Computed values

zinc-blende InP [F-43m], In on P's site, net spin 2 μB at charge 0 and 1 μB at charge -1 by DD-r2SCAN (remark: from an extrapolated curve; such barriers missed their lab check, and real ones can be far lower) -> electron capture barrier E_b (classical, CCD, initial charge state q = 0) 0.05 eV, hole capture barrier E_b (classical, CCD, initial charge state q = -1) 0.76 eV
wurtzite gallium mononitride [P6_3mc], lithium-for-gallium substitution neighboring a magnesium-for-gallium substitution, overall spin moment 1 μB when the defect charge is 0, 2 μB when it is -1, metastable arrangement when it is 0 by HISS (remark: may be a broken-symmetry spin state; the carrier's state changes on the way, so the curve is extrapolated; from an extrapolated curve; such barriers missed their lab check, and real ones can be far lower) -> electron capture barrier E_b (classical, CCD, initial charge state q = 0) 1.51 eV